DFT results

Task: estimate the transition-state theory on r²SCAN+rVV10 result for the reaction Ge-O + HBr → Ge-Br + H-O of one molecule with one Ge-O bond in glassy GeO2 (at one 1.74 Å bond picked for a low product, with the attacked Ge bonded to 4 O, and the leaving O to 2 Ge at an angle of 136° to the bond) (remark: not checked against measurements; a learned potential made the glass; the attacked bond doesn't fully break; no tunnelling or back reaction).
Answer: log10 of the prefactor in s⁻¹ (including the zero-point term, 900 °C) 12.1